* Ba4N2BrF (R-3m): r²SCAN+rVV10 net spin moment 0.00 μB/atom
* Ni3Pd3Ge2As (P-62m): DFT (r2SCAN) phonon-limited resistivity at 300 K along the most conductive direction (r2SCAN) 11.81 μΩ·cm, ρ_max/ρ_min over crystal directions in r2SCAN 1.71, phonon-limited resistivity at 77 K from the Ziman formula (r2SCAN) 2.54 μΩ·cm, phonon-limited temperature coefficient of resistivity α (r2SCAN, 300 K) 0.35 % per K, electron transport lifetime τ_tr at 300 K (Drude model, r2SCAN) 24.0 fs, Drude plasma frequency calculated with r2SCAN 3.85 eV